First-principles data

| formula | symmetry | case | method | energy of substitution [eV] |
|---|---|---|---|---|
| pilsenite (Bi4Te3) | - | platinum incorporated on the bismuth sublattice (6-fold site), 1/16 substitution | DFT-PBEsol | 0.75 |
| monoclinic BiSb3Te3 | No. 12 | sulfur incorporated on the tellurium sublattice (next to 3 Sb), 1/18 substitution | rVV10 | -0.16 |